Simulation summary

- Y2MnAl3 [R-3m, No. 166]: r²SCAN largest atomic moment 3.73 μB, magnetisation 0.34 T, size of the spin polarisation at Fermi level 35 %, lead of parallel spins over the best other order 7 meV per magnetic atom